Computed values

When an O atom (bonded to 3 In and 1 Ga; 2.67 Å from the defect) at an O vacancy holding one H (charge -1; as H on metal; the missing O was bonded to 3 In and 1 Ga; nearest metals Ga at 1.3 Å, In at 1.7 Å, In at 2.6 Å, In at 2.6 Å and In at 3.7 Å) in amorphous InGaO_x (In/Ga = 3/1) is calculated with r2SCAN (remark: such values missed their lab check; a learned potential made the glass; metals trap two of the electrons, and in HSE06 such forms are almost never as stable as charge +1), the ¹⁷O quadrupole coupling constant (C_Q) is 3.28 MHz and the asymmetry parameter of the nuclear quadrupole interaction is 0.34. When an O atom (bonded to 2 In, 1 Ga and 1 Zn at 1.87 to 2.27 Å) in a-InGaZnO4 (low density, 5.24 g/cc) (pristine, quenched model 4) is calculated with HSE06 on r2SCAN geometries (remark: such values missed their lab check; a learned potential made the glass), the ¹⁷O quadrupole coupling constant (C_Q) is -3.13 MHz.